Relaxed structures from a DFT study of these cases:
- an O vacancy with added F near the interface of amorphous Al2O3 on SnO(001)
- an O vacancy near the interface of amorphous Al2O3 on SnO(001)

They can include metastable forms and reference structures, such as a clean host or a free molecule. Learned potentials proposed many of the starting structures, and made any amorphous part.

A periodic cell (Al50O122Sn48, charge +2), relaxed in r2SCAN+rVV10:
220
Lattice="10.7281 0 0 0 10.7281 0 0 0 28.4067" pbc="T T T"
Sn 1.821 1.932 1.726
Sn 7.156 1.913 1.703
Sn 4.542 4.564 1.707
Sn 9.955 4.676 1.678
Sn 7.186 7.325 1.691
Sn 9.807 10.042 1.677
Sn 1.871 7.331 1.862
Sn 4.41 9.909 1.874
O 8.575 3.328 2.797
O 5.765 0.531 2.901
O 0.413 0.659 2.903
O 0.517 3.342 2.934
O 3.241 5.919 2.917
O 5.916 5.903 2.857
O 8.598 6.01 2.858
O 0.434 8.72 2.871
O 8.492 8.697 2.903
O 3.077 0.576 3
O 8.431 0.666 2.98
O 3.208 3.247 2.955
O 5.887 3.218 2.953
O 0.566 6.029 2.963
O 5.812 8.575 2.955
O 3.107 8.584 3.169
Sn 9.844 1.999 4.011
Sn 7.257 4.612 3.979
Sn 9.857 7.353 4.013
Sn 4.501 1.915 4.068
Sn 1.871 4.602 4.06
Sn 4.557 7.21 4.096
Sn 1.713 10.021 4.099
Sn 7.161 9.988 4.051
Sn 1.841 1.884 6.513
Sn 7.199 1.883 6.511
Sn 4.564 4.549 6.512
Sn 9.926 4.58 6.498
Sn 1.856 7.249 6.509
Sn 7.22 7.252 6.507
Sn 4.497 9.919 6.52
Sn 9.855 9.944 6.51
O 8.579 3.235 7.636
O 3.229 5.891 7.649
O 8.591 5.919 7.649
O 0.477 8.6 7.64
O 3.15 0.529 7.678
O 5.832 0.529 7.659
O 0.47 0.552 7.658
O 8.509 0.556 7.686
O 0.526 3.236 7.672
O 3.213 3.208 7.661
O 5.897 3.211 7.696
O 0.548 5.915 7.677
O 5.912 5.892 7.667
O 3.168 8.574 7.698
O 5.849 8.577 7.659
O 8.53 8.6 7.686
Sn 4.523 1.868 8.82
Sn 9.887 1.893 8.803
Sn 1.882 4.561 8.804
Sn 7.252 4.564 8.806
Sn 4.541 7.228 8.809
Sn 9.904 7.254 8.806
Sn 1.813 9.923 8.812
Sn 7.18 9.927 8.818
Sn 1.865 1.798 11.28
Sn 7.208 1.836 11.342
Sn 4.657 4.504 11.29
Sn 9.972 4.456 11.259
Sn 1.943 7.2 11.259
Sn 7.196 7.212 11.295
Sn 4.493 9.889 11.344
Sn 9.84 9.93 11.289
O 3.29 3.135 12.33
O 0.45 0.489 12.402
O 0.586 3.157 12.439
O 8.628 3.172 12.415
O 0.615 5.849 12.384
O 3.305 5.852 12.364
O 8.657 5.858 12.357
O 0.473 8.524 12.359
O 5.855 8.553 12.447
O 3.127 0.477 12.489
O 5.814 0.504 12.468
O 8.485 0.473 12.479
O 5.948 3.188 12.531
O 5.982 5.861 12.473
O 3.163 8.527 12.502
O 8.543 8.517 12.494
Sn 9.945 7.17 13.372
Sn 1.98 4.471 13.539
Sn 7.312 4.519 13.647
Sn 1.792 9.879 13.63
Sn 7.165 9.89 13.646
Sn 4.516 1.852 13.661
Sn 9.927 1.856 13.652
Sn 4.552 7.175 13.65
O 10.518 4.629 15.608
Al 10.446 6.585 15.935
O 1.558 6.322 16.084
Al 1.381 4.593 16.582
O 0.114 8.261 16.638
O 8.947 6.099 16.898
O 2.568 3.463 16.961
Al 1.956 7.814 16.988
Al 9.525 4.416 17.076
O 8.833 0.071 17.27
O 0.495 1.648 17.256
O 8.594 3.012 17.521
Al 3.745 9.712 17.534
O 5.769 4.07 17.642
Al 9.836 9.325 17.622
O 3.283 0.652 17.824
Al 9.634 1.55 17.849
Al 2.129 1.998 17.768
O 8.277 8.561 17.935
O 5.584 9.409 17.937
O 0.266 4.737 18.05
Al 7.273 10.233 18.152
Al 6.923 3.005 18.345
Al 8.317 6.871 18.368
O 4.297 6.723 18.468
O 6.661 1.261 18.664
O 1.665 7.132 18.663
O 6.706 6.66 18.881
Al 5.699 5.16 19.006
Al 5.48 7.928 18.965
O 3.016 9.312 19.121
O 10.655 9.463 19.201
Al 0.449 5.942 19.381
O 9.517 1.285 19.569
O 2.17 1.966 19.63
O 9.406 6.206 19.581
Al 3.184 6.189 19.695
Al 2.972 0.292 19.793
O 7.048 4.102 19.78
Al 1.513 8.6 19.937
O 7.614 10.137 19.941
O 1.848 5.031 20.18
Al 6.381 0.81 20.441
O 4.533 5.187 20.425
Al 9.468 10.104 20.433
O 4.517 0.613 20.625
O 5.626 8.41 20.699
Al 2.047 3.32 20.782
O 0.479 7.306 20.79
Al 9.917 2.07 21.042
O 2.931 7.373 21.045
O 1.831 10.032 21.079
O 8.877 8.5 21.297
O 6.199 2.326 21.406
Al 9.358 6.713 21.361
Al 7.164 9.028 21.528
O 0.522 3.073 21.576
Al 7.194 3.919 21.556
O 9.987 0.443 21.803
O 3.51 3.195 21.785
O 8.793 3.184 21.828
Al 4.576 1.822 21.945
O 7.805 5.837 21.891
Al 4.399 7.939 21.908
Al 1.428 6.46 22.087
O 6.81 10.71 22.093
Al 4.286 4.869 22.221
O 10.525 5.612 22.354
O 4.929 6.518 22.746
Al 2.04 9.517 22.737
Al 10.054 3.933 22.924
O 2.571 5.314 22.903
O 5.966 4.346 23.006
O 3.802 9.24 22.958
Al 6.674 6.37 23.148
O 6.849 8.269 23.103
O 1.433 7.885 23.236
Al 10.446 0.619 23.5
O 4.345 1.105 23.543
Al 7.345 0.641 23.603
O 1.297 10.65 23.84
O 10.448 2.329 23.934
O 7.249 2.293 24.137
O 8.911 10.719 24.128
Al 4.628 10.011 24.328
O 9.071 4.434 24.355
O 3.951 3.705 24.643
Al 2.606 4.854 24.631
Al 5.821 3.383 24.668
O 6.373 10.426 24.824
O 7.093 6.655 24.861
Al 1.404 7.477 24.938
Al 6.89 8.467 24.907
Al 3.685 1.873 25.072
O 1.029 4.328 25.222
O 5.09 8.446 25.286
Al 8.341 3.022 25.43
O 2.847 6.468 25.417
O 10.636 6.753 25.495
Al 0.438 2.57 25.582
O 3.541 10.627 25.604
O 2.051 1.862 25.695
Al 10.051 5.054 25.708
Al 1.625 0.042 25.779
O 1.367 8.951 25.817
O 5.239 2.059 25.882
O 6.929 4.053 25.912
Al 9.053 10.636 25.912
O 10.649 0.624 26.025
O 8.443 8.892 26.055
Al 4.282 7.22 26.303
Al 6.268 0.768 26.415
O 7.971 1.204 26.45
Al 7.023 5.737 26.362
O 9.804 3.352 26.468
Al 9.563 7.58 26.699
O 8.726 6.01 26.896
O 5.512 6.259 27.039
Al 3.844 10.005 27.313
O 3.372 8.254 27.446
Al 1.565 8.726 27.58
O 5.455 10.56 27.609
O 2.12 10.428 27.722
O 10.669 8.151 27.945

A periodic cell (Al50O122Sn48, charge +2), relaxed in r2SCAN+rVV10:
220
Lattice="10.7281 0 0 0 10.7281 0 0 0 28.4067" pbc="T T T"
Sn 7.03 2.064 1.62
Sn 4.445 4.722 1.626
Sn 9.895 4.801 1.6
Sn 7.095 7.484 1.597
Sn 9.681 10.177 1.617
Sn 1.705 2.084 1.676
Sn 1.784 7.496 1.868
Sn 4.26 10.086 1.885
O 8.477 3.454 2.666
O 8.529 6.141 2.723
O 5.624 0.702 2.825
O 0.27 0.788 2.807
O 3.16 6.095 2.832
O 5.84 6.069 2.753
O 5.688 8.742 2.834
O 8.374 8.83 2.829
O 0.317 8.852 2.804
O 8.296 0.791 2.855
O 3.109 3.41 2.855
O 5.79 3.383 2.858
O 0.423 3.469 2.881
O 0.495 6.163 2.881
O 2.932 0.74 2.961
O 3.001 8.761 3.135
Sn 9.712 2.135 3.928
Sn 7.181 4.764 3.875
Sn 9.74 7.478 3.939
Sn 4.394 2.098 4.011
Sn 1.786 4.742 4.001
Sn 4.491 7.356 4.026
Sn 7.039 10.136 3.973
Sn 1.56 10.182 4.06
Sn 1.724 2.011 6.425
Sn 7.083 2.042 6.41
Sn 4.466 4.704 6.415
Sn 9.83 4.711 6.402
Sn 1.729 7.372 6.41
Sn 7.099 7.415 6.415
Sn 4.354 10.075 6.426
Sn 9.707 10.071 6.417
O 8.482 3.38 7.548
O 8.485 6.062 7.539
O 0.331 8.71 7.54
O 0.333 0.662 7.567
O 3.013 0.666 7.627
O 5.696 0.696 7.555
O 8.373 0.704 7.605
O 0.427 3.348 7.603
O 3.115 3.35 7.552
O 5.801 3.382 7.618
O 0.446 6.033 7.608
O 3.12 6.029 7.565
O 5.804 6.067 7.594
O 3.024 8.708 7.602
O 5.703 8.748 7.574
O 8.388 8.745 7.633
Sn 4.411 2.024 8.709
Sn 9.767 2.016 8.69
Sn 1.784 4.686 8.695
Sn 7.153 4.722 8.688
Sn 4.411 7.385 8.696
Sn 9.777 7.381 8.699
Sn 1.667 10.036 8.698
Sn 7.034 10.09 8.714
Sn 9.785 4.548 11.025
Sn 1.77 1.808 11.094
Sn 4.56 4.683 11.094
Sn 1.793 7.353 11.112
Sn 7.001 7.425 11.128
Sn 7.093 1.99 11.2
Sn 9.714 10.039 11.176
Sn 4.377 10.069 11.229
O 3.177 3.263 12.113
O 8.465 5.995 12.129
O 0.47 3.206 12.187
O 0.364 0.534 12.332
O 8.525 3.321 12.317
O 0.417 5.899 12.279
O 3.118 5.958 12.271
O 0.324 8.578 12.325
O 8.397 0.625 12.388
O 5.721 0.713 12.393
O 5.842 3.411 12.372
O 5.799 6.084 12.351
O 3.019 8.656 12.356
O 8.387 8.655 12.418
O 5.714 8.772 12.368
O 3.027 0.612 12.467
Sn 1.832 4.522 13.132
Sn 9.739 7.245 13.171
Sn 4.409 2.044 13.532
Sn 9.821 1.963 13.476
Sn 7.175 4.712 13.451
Sn 4.399 7.343 13.53
Sn 1.694 9.975 13.545
Sn 7.035 10.067 13.543
O 10.488 4.799 15.568
Al 1.624 4.5 15.731
Al 9.719 6.471 15.707
O 2.162 6.144 15.882
O 2.147 3.264 16.741
O 10.636 7.764 16.687
O 8.676 5.8 17.003
O 3.622 0.729 17.092
Al 9.774 4.377 17.165
Al 1.305 6.728 17.196
O 0.686 1.02 17.358
O 8.949 10.601 17.352
Al 2.25 1.746 17.538
O 8.959 2.898 17.679
Al 9.911 9.097 17.692
O 5.972 3.876 17.789
Al 4.158 10.067 17.827
Al 9.852 1.308 17.928
O 0.407 5.233 17.943
O 8.334 8.374 18.067
O 5.763 9.378 18.078
Al 7.453 10.126 18.274
Al 7.211 2.87 18.444
Al 8.351 6.675 18.511
O 4.276 6.942 18.494
O 6.843 1.147 18.766
O 1.753 7.146 18.804
O 6.741 6.497 19.041
O 2.978 9.597 19.013
Al 5.612 7.834 19.061
Al 5.924 4.916 19.175
O 0.002 9.277 19.269
O 2.409 1.827 19.489
Al 0.532 5.913 19.594
O 9.663 1.096 19.655
O 9.476 6.083 19.733
Al 3.314 6.179 19.705
O 7.285 3.955 19.906
Al 1.614 8.551 19.974
O 1.991 4.948 20.138
O 7.753 10.019 20.052
Al 2.943 0.241 20.164
O 4.638 5.124 20.409
Al 6.519 0.705 20.547
Al 9.592 9.971 20.538
O 4.604 0.522 20.713
Al 2.207 3.218 20.663
O 5.734 8.371 20.768
O 0.593 7.23 20.917
Al 10.063 1.911 21.125
O 3.051 7.365 21.063
O 1.918 9.907 21.206
O 8.979 8.377 21.417
O 6.32 2.226 21.471
O 0.696 2.931 21.452
Al 9.427 6.594 21.504
Al 7.274 8.936 21.63
O 3.631 3.103 21.733
Al 7.349 3.784 21.705
O 10.142 0.295 21.903
O 8.95 3.036 21.911
Al 4.704 1.756 22.041
O 7.906 5.7 22.012
Al 4.518 7.876 21.98
Al 4.378 4.773 22.237
Al 1.529 6.37 22.206
O 6.904 10.617 22.173
O 10.645 5.471 22.401
O 5.022 6.412 22.744
O 2.689 5.213 22.936
Al 2.138 9.377 22.883
Al 10.173 3.811 23.021
O 3.902 9.158 23.032
O 6.031 4.233 23.052
Al 6.742 6.261 23.228
O 6.913 8.155 23.167
O 1.539 7.758 23.347
Al 10.557 0.503 23.638
O 4.424 1.028 23.608
Al 7.415 0.546 23.696
O 10.646 2.243 23.916
O 1.424 10.548 23.92
O 7.319 2.213 24.177
O 8.98 10.628 24.18
O 9.143 4.305 24.403
Al 4.702 9.899 24.449
Al 5.882 3.277 24.749
O 4.027 3.591 24.69
Al 2.699 4.753 24.687
O 7.157 6.542 24.923
O 6.443 10.326 24.887
Al 6.952 8.36 24.982
Al 1.478 7.361 25.065
Al 3.764 1.752 25.166
O 1.098 4.247 25.227
O 5.157 8.321 25.316
Al 8.395 2.902 25.527
O 2.926 6.354 25.486
O 10.682 6.648 25.532
Al 0.538 2.488 25.616
O 3.636 10.554 25.704
O 2.133 1.777 25.78
Al 10.102 4.954 25.768
O 1.453 8.847 25.892
Al 1.719 10.667 25.898
O 10.716 0.534 25.966
O 5.327 1.96 25.953
O 6.997 3.952 25.973
Al 9.122 10.523 25.975
O 8.484 8.789 26.07
Al 7.078 5.632 26.434
Al 4.343 7.143 26.391
Al 6.35 0.669 26.504
O 8.053 1.125 26.468
O 9.892 3.238 26.498
Al 9.595 7.481 26.738
O 8.787 5.893 26.921
O 5.567 6.153 27.079
O 3.445 8.187 27.504
Al 3.906 9.941 27.495
O 5.577 10.394 27.637
Al 1.607 8.634 27.698
O 2.135 10.361 27.745
O 10.661 8.122 27.937

A periodic cell (Al50O122Sn48, charge +2), relaxed in r2SCAN+rVV10:
220
Lattice="10.7281 0 0 0 10.7281 0 0 0 28.4067" pbc="T T T"
Sn 7.191 1.935 1.747
Sn 4.577 4.591 1.745
Sn 9.986 4.7 1.721
Sn 7.209 7.344 1.73
Sn 9.822 10.076 1.733
Sn 1.852 1.97 1.777
Sn 1.882 7.377 1.894
Sn 4.419 9.944 1.905
O 8.614 3.345 2.834
O 5.789 0.554 2.925
O 0.439 0.691 2.94
O 5.943 5.926 2.901
O 3.263 5.962 2.924
O 8.625 6.028 2.889
O 8.502 8.713 2.938
O 0.445 8.752 2.916
O 3.102 0.611 3.045
O 8.459 0.682 3.024
O 5.928 3.24 2.986
O 3.248 3.285 2.992
O 0.556 3.374 2.976
O 0.591 6.062 2.992
O 5.818 8.601 2.968
O 3.12 8.622 3.192
Sn 7.29 4.633 4.022
Sn 4.537 1.944 4.11
Sn 9.876 2.027 4.06
Sn 1.908 4.644 4.096
Sn 4.576 7.241 4.125
Sn 9.877 7.375 4.055
Sn 7.173 10.006 4.088
Sn 1.736 10.053 4.146
Sn 9.968 4.596 6.549
Sn 1.883 1.905 6.567
Sn 7.242 1.901 6.564
Sn 4.606 4.573 6.56
Sn 1.894 7.273 6.56
Sn 7.258 7.272 6.555
Sn 4.534 9.944 6.574
Sn 9.893 9.962 6.564
O 0.512 0.569 7.707
O 3.191 0.555 7.735
O 5.872 0.551 7.712
O 8.55 0.571 7.739
O 3.258 3.233 7.708
O 5.94 3.233 7.741
O 8.623 3.249 7.686
O 0.571 3.253 7.724
O 0.59 5.933 7.725
O 3.27 5.918 7.694
O 5.952 5.915 7.716
O 8.631 5.935 7.693
O 0.514 8.619 7.692
O 3.205 8.599 7.747
O 5.886 8.6 7.705
O 8.568 8.614 7.735
Sn 4.566 1.893 8.872
Sn 9.931 1.908 8.857
Sn 1.926 4.583 8.854
Sn 7.294 4.583 8.853
Sn 4.581 7.252 8.859
Sn 9.942 7.269 8.854
Sn 1.853 9.943 8.867
Sn 7.219 9.944 8.871
Sn 4.702 4.521 11.326
Sn 10.031 4.45 11.282
Sn 2 7.227 11.309
Sn 7.252 7.231 11.328
Sn 9.912 9.93 11.349
Sn 1.922 1.792 11.357
Sn 7.257 1.834 11.38
Sn 4.539 9.919 11.422
O 3.337 3.161 12.375
O 8.682 3.167 12.437
O 0.677 5.84 12.391
O 3.363 5.876 12.412
O 8.709 5.852 12.363
O 0.538 8.524 12.412
O 0.506 0.487 12.484
O 5.875 0.522 12.536
O 8.542 0.473 12.522
O 0.634 3.156 12.49
O 6.005 3.215 12.538
O 6.034 5.884 12.504
O 8.6 8.517 12.53
O 5.909 8.569 12.496
O 3.185 0.499 12.591
O 3.225 8.542 12.569
Sn 10.003 7.152 13.412
Sn 2.025 4.49 13.576
Sn 4.58 1.888 13.733
Sn 9.968 1.859 13.694
Sn 7.373 4.529 13.655
Sn 4.614 7.187 13.686
Sn 1.848 9.874 13.739
Sn 7.232 9.893 13.696
O 10.578 4.692 15.625
Al 10.52 6.674 15.996
O 1.657 6.349 16.212
O 10.611 8.336 16.497
Al 1.38 4.62 16.642
O 8.922 6.109 16.881
Al 9.517 4.444 17.037
O 3.35 0.778 17.109
O 2.611 3.585 17.109
O 0.508 1.744 17.209
Al 2.612 7.541 17.156
O 8.786 0.101 17.267
Al 3.731 9.883 17.408
O 8.601 3.016 17.476
Al 2.204 1.978 17.611
Al 9.736 9.319 17.568
O 5.785 4.026 17.659
Al 9.659 1.561 17.805
O 5.536 9.492 17.938
O 8.155 8.589 17.971
O 0.214 4.762 18.078
Al 7.232 10.269 18.146
Al 6.968 2.962 18.312
Al 8.239 6.881 18.315
O 4.037 6.987 18.307
O 6.622 1.265 18.674
O 6.571 6.627 18.744
O 1.617 7.19 18.677
Al 5.437 7.973 18.874
O 2.806 9.601 18.958
Al 5.801 5.044 19.05
O 10.557 9.474 19.172
Al 0.393 5.985 19.367
O 9.503 1.302 19.528
O 2.249 1.887 19.522
O 9.337 6.269 19.561
Al 3.134 6.245 19.669
O 7.114 4.061 19.786
Al 1.385 8.668 19.83
O 7.579 10.167 19.95
Al 2.862 0.271 20.041
O 1.838 5.061 20.147
O 4.535 5.284 20.306
Al 6.352 0.81 20.444
Al 9.409 10.118 20.412
Al 2.058 3.311 20.638
O 5.597 8.407 20.629
O 4.478 0.604 20.672
O 0.446 7.33 20.779
Al 9.921 2.068 21.001
O 2.933 7.413 21.012
O 1.773 9.989 21.117
Al 9.329 6.731 21.343
O 8.836 8.513 21.299
O 6.194 2.33 21.392
O 0.56 3.042 21.474
Al 7.126 9.037 21.503
Al 7.217 3.901 21.58
O 3.527 3.232 21.658
O 9.971 0.444 21.771
O 8.815 3.172 21.819
O 7.786 5.829 21.875
Al 4.397 7.956 21.881
Al 4.575 1.86 21.952
Al 1.41 6.454 22.051
O 6.756 10.707 22.094
Al 4.267 4.892 22.151
O 10.513 5.595 22.303
O 4.916 6.515 22.686
Al 2.008 9.46 22.77
Al 10.069 3.924 22.908
O 2.571 5.316 22.86
O 3.781 9.242 22.941
O 5.933 4.343 22.966
Al 6.65 6.37 23.123
O 6.787 8.267 23.068
O 1.412 7.842 23.237
Al 10.433 0.614 23.472
O 4.311 1.128 23.529
Al 7.318 0.641 23.591
O 1.274 10.629 23.83
O 10.483 2.328 23.876
O 8.89 0.001 24.099
O 7.22 2.301 24.102
O 9.054 4.419 24.319
Al 4.604 10.008 24.322
Al 5.788 3.381 24.65
O 3.926 3.693 24.614
Al 2.592 4.851 24.592
O 7.074 6.655 24.829
O 6.348 10.425 24.808
Al 1.382 7.455 24.945
Al 6.861 8.466 24.884
Al 3.662 1.867 25.074
O 1.006 4.33 25.166
O 5.063 8.438 25.258
Al 8.309 3.017 25.414
O 2.832 6.454 25.4
Al 0.424 2.569 25.548
O 10.605 6.745 25.473
O 3.524 10.631 25.595
O 2.029 1.86 25.691
Al 10.022 5.05 25.68
Al 1.604 0.034 25.785
O 1.358 8.938 25.805
O 5.223 2.062 25.868
O 6.904 4.057 25.878
Al 9.031 10.634 25.886
O 10.624 0.624 25.989
O 8.419 8.89 26.02
Al 6.999 5.739 26.338
Al 4.258 7.221 26.292
Al 6.247 0.768 26.406
O 7.949 1.212 26.408
O 9.786 3.345 26.428
Al 9.536 7.575 26.683
O 8.701 6.001 26.863
O 5.491 6.258 27.007
Al 3.822 10.007 27.322
O 3.355 8.255 27.435
Al 1.543 8.718 27.582
O 5.44 10.551 27.588
O 2.091 10.426 27.699
O 10.645 8.144 27.916

A periodic cell (Al50O122Sn48), relaxed in r2SCAN+rVV10:
220
Lattice="10.7281 0 0 0 10.7281 0 0 0 28.4067" pbc="T T T"
Sn 7.131 2.001 1.688
Sn 1.799 2.052 1.736
Sn 4.569 4.658 1.689
Sn 9.995 4.761 1.662
Sn 7.186 7.413 1.664
Sn 9.744 10.143 1.682
Sn 1.857 7.467 1.873
Sn 4.33 10.028 1.889
O 8.594 3.401 2.72
O 5.951 5.993 2.833
O 3.265 6.056 2.831
O 8.636 6.088 2.792
O 0.383 8.824 2.841
O 5.7 0.627 2.858
O 0.349 0.765 2.852
O 5.909 3.308 2.94
O 0.538 3.446 2.947
O 3.229 3.367 2.914
O 0.599 6.137 2.933
O 5.749 8.669 2.86
O 8.438 8.772 2.892
O 3.011 0.694 3.003
O 8.373 0.738 2.957
O 3.063 8.712 3.169
Sn 9.813 2.096 4.004
Sn 7.293 4.698 3.956
Sn 9.84 7.439 4.003
Sn 7.096 10.069 4.037
Sn 4.489 2.025 4.072
Sn 1.904 4.722 4.052
Sn 4.561 7.307 4.07
Sn 1.645 10.137 4.11
Sn 1.821 1.976 6.542
Sn 7.181 1.965 6.534
Sn 4.606 4.633 6.537
Sn 9.97 4.663 6.525
Sn 1.859 7.341 6.536
Sn 7.224 7.334 6.531
Sn 4.431 10 6.542
Sn 9.791 10.024 6.538
O 8.608 3.312 7.627
O 0.432 8.683 7.637
O 5.803 8.658 7.646
O 0.406 0.638 7.653
O 3.083 0.618 7.72
O 5.767 0.608 7.651
O 8.445 0.634 7.734
O 0.553 3.321 7.736
O 3.24 3.299 7.656
O 5.924 3.292 7.749
O 0.597 6.002 7.716
O 3.273 5.983 7.65
O 5.958 5.975 7.707
O 8.636 5.998 7.653
O 8.487 8.675 7.744
O 3.125 8.661 7.761
Sn 4.506 1.95 8.837
Sn 9.866 1.971 8.823
Sn 1.926 4.649 8.826
Sn 7.295 4.643 8.824
Sn 4.546 7.313 8.829
Sn 9.907 7.332 8.827
Sn 1.751 10.009 8.833
Sn 7.114 10.006 8.836
Sn 1.858 1.853 11.307
Sn 10.008 4.502 11.272
Sn 4.691 4.577 11.304
Sn 1.957 7.269 11.292
Sn 7.199 7.295 11.321
Sn 9.793 9.981 11.319
Sn 7.189 1.897 11.365
Sn 4.444 9.969 11.39
O 3.312 3.21 12.335
O 0.4 0.541 12.423
O 8.653 3.222 12.431
O 0.66 5.9 12.435
O 3.343 5.919 12.403
O 8.693 5.906 12.362
O 0.441 8.576 12.383
O 8.435 0.526 12.535
O 5.767 0.583 12.514
O 0.608 3.204 12.5
O 6.021 5.945 12.522
O 5.828 8.636 12.474
O 3.076 0.557 12.582
O 5.973 3.272 12.574
O 3.134 8.594 12.587
O 8.513 8.563 12.595
Sn 9.95 7.213 13.385
Sn 2.022 4.521 13.544
Sn 4.507 1.94 13.706
Sn 9.912 1.905 13.666
Sn 7.345 4.583 13.653
Sn 4.567 7.242 13.68
Sn 1.743 9.945 13.674
Sn 7.118 9.96 13.686
O 10.529 4.609 15.608
Al 10.454 6.575 15.916
O 1.558 6.309 16.102
Al 1.398 4.574 16.556
O 0.123 8.239 16.666
O 8.959 6.079 16.901
O 2.588 3.488 17.032
Al 1.987 7.809 16.961
Al 9.541 4.398 17.065
O 8.848 0.056 17.284
O 3.382 0.67 17.287
O 0.532 1.62 17.276
O 8.621 2.991 17.544
Al 3.726 9.735 17.459
Al 2.224 1.911 17.642
Al 9.849 9.31 17.622
O 5.802 4.056 17.656
Al 9.669 1.53 17.848
O 8.288 8.544 17.942
O 5.592 9.402 17.949
O 0.275 4.72 18.047
Al 7.279 10.217 18.143
Al 6.95 2.982 18.352
Al 8.347 6.853 18.363
O 4.333 6.723 18.475
O 6.675 1.242 18.687
O 1.703 7.134 18.673
O 6.743 6.639 18.902
Al 5.524 7.917 18.947
Al 5.733 5.143 19.015
O 2.923 9.48 19.065
O 10.658 9.435 19.219
Al 0.481 5.918 19.36
O 9.531 1.239 19.571
O 2.29 1.851 19.563
O 9.438 6.195 19.581
Al 3.209 6.18 19.679
O 7.074 4.075 19.796
Al 1.507 8.586 19.917
O 7.627 10.103 19.941
Al 2.934 0.229 20.04
O 1.887 5.003 20.159
O 4.552 5.164 20.416
Al 9.473 10.079 20.434
Al 6.409 0.773 20.452
O 4.541 0.559 20.693
Al 2.104 3.262 20.686
O 5.644 8.393 20.694
O 0.512 7.276 20.801
Al 9.953 2.025 21.034
O 2.969 7.37 21.029
O 1.837 9.965 21.159
O 8.898 8.466 21.3
O 6.238 2.288 21.412
Al 9.392 6.679 21.356
O 0.585 3.012 21.494
Al 7.186 8.993 21.524
Al 7.236 3.882 21.564
O 3.539 3.152 21.745
O 10.025 0.402 21.805
O 8.841 3.145 21.823
O 7.843 5.796 21.897
Al 4.435 7.909 21.912
Al 4.624 1.804 21.98
Al 1.459 6.408 22.083
O 6.852 10.675 22.096
Al 4.311 4.832 22.201
O 10.562 5.556 22.339
O 4.96 6.477 22.731
Al 2.064 9.43 22.807
Al 10.098 3.886 22.923
O 2.612 5.272 22.897
O 5.984 4.302 22.997
O 3.831 9.196 22.979
Al 6.702 6.333 23.142
O 6.869 8.228 23.093
O 1.463 7.806 23.262
Al 10.49 0.574 23.508
Al 7.376 0.597 23.611
O 4.373 1.072 23.56
O 10.53 2.292 23.895
O 1.33 10.593 23.866
O 7.273 2.255 24.122
O 8.946 10.684 24.124
O 9.101 4.373 24.343
Al 4.653 9.96 24.365
O 3.977 3.65 24.642
Al 2.64 4.806 24.629
Al 5.842 3.337 24.67
O 7.129 6.609 24.847
O 6.403 10.382 24.82
Al 6.917 8.422 24.902
Al 1.429 7.415 24.973
Al 3.716 1.812 25.103
O 1.056 4.286 25.205
O 5.121 8.388 25.263
Al 8.358 2.966 25.438
O 2.877 6.412 25.425
O 10.647 6.699 25.481
Al 0.473 2.524 25.573
O 3.584 10.595 25.639
O 2.081 1.819 25.711
Al 10.067 5.004 25.705
O 1.412 8.892 25.834
Al 1.661 10.715 25.834
O 5.279 2.018 25.891
O 6.956 4.01 25.899
Al 9.086 10.587 25.914
O 10.675 0.588 25.999
O 8.459 8.846 26.025
Al 4.306 7.19 26.31
Al 6.305 0.723 26.425
O 8.006 1.173 26.418
O 9.833 3.297 26.448
Al 7.045 5.692 26.353
Al 9.571 7.531 26.69
O 8.747 5.952 26.87
O 5.531 6.207 27.004
O 3.413 8.225 27.445
Al 3.871 9.979 27.403
Al 1.585 8.669 27.631
O 5.52 10.477 27.585
O 2.118 10.391 27.705
O 10.66 8.128 27.905
